{"formula": "Ag1 Ga1 Pd1 Ti1", "sg": "#216", "xc": "PET-MAD-S 1.6 (machine-learned potential)", "elastic constant C11 [GPa]": 127.5, "elastic constant C12 [GPa]": 133.6, "elastic constant C44 [GPa]": 59.38}
{"formula": "Br1 Mg2 Sb1", "sg": "#166", "xc": "MACE-MPA-0 (machine-learned potential)", "elastic constant C11 [GPa]": 52.77, "elastic constant C12 [GPa]": 35.09, "elastic constant C13 [GPa]": 20.83, "elastic constant C33 [GPa]": 59.61, "elastic constant C44 [GPa]": 6.32}
{"formula": "Hg1 I4 Pb1", "sg": "#166", "xc": "PBE+D3(BJ)", "remark": "doubtful: the cell is unstable against strain in DFT", "elastic constant C11 [GPa]": 20.91, "elastic constant C12 [GPa]": 22.01, "elastic constant C13 [GPa]": 9.28, "elastic constant C33 [GPa]": 20.75, "elastic constant C44 [GPa]": 1.41}
{"formula": "CoTiAl", "sg": "F-43m", "xc": "SevenNet-l3i5 (machine-learned potential)", "elastic constant C11 [GPa]": 101.4, "elastic constant C12 [GPa]": 115.1, "elastic constant C44 [GPa]": -6.88}